Calculated properties

wurtzite GaN with Lu on 50% of the cation sites (stress-free, one quasi-random Ga24Lu24N48 cell, uniform polarization reversal through the layered hexagonal structure) was studied in DFT-LDA (remark: the same calculation in r2SCAN+rVV10 missed its lab check; real films switch at far lower fields), where its intrinsic coercive field for forward switching, from the steepest slope of the energy path equals 11.6 MV/cm and its intrinsic coercive field for backward switching, from the steepest slope of the energy path equals 11.3 MV/cm.
Within HSE, interstitial F in a non-crystalline In-Ga-Zn mixed oxide (In:Ga:Zn = 3:1:1 by moles of metal) (site where it relaxes to a fluoride ion in charge state -1, F coordinated to two In atoms at 2.11 and 2.30 Å, EF at the CBM, relative to ½F2) (remark: a learned potential made the glass; not checked against measurements; one site in one model) is found to have an energy required to form the defect in charge state -1 of -2.61 eV.
Within harmonic transition-state theory on RPBE//rev-vdW-DF2, the surface reaction BHN(C(CH3)(NCH3))(CH3)(ads) → BN(C(CH3)(NCH3))(CH3)(ads) + H(ads) on Ru(10-15) is found to have a log10 of the reverse reaction rate per site in s⁻¹ at unit coverages and 300 °C of 4.8.
Within DD-PBE0 on HSE06 geometries, a substitutional C impurity at the O site (C_{O}) in HZO (HfZrO4) (space group Pc) (polar orthorhombic phase, Hf and Zr in alternate (001) planes, charge +1, spin 1/2, on the O site with 2 Hf and 2 Zr at a mean 2.19 Å, about C1 symmetry, nucleus: Zr with 7 O at 2.04 to 2.27 Å, 4.52 Å from the atom with the most spin) (remark: this charge is never the stable one) is found to have a quadrupole interaction constant eQV_zz/h for zirconium-91 of -19.4 MHz and a spin density integrated over the atom's Voronoi cell of 0.006 electrons.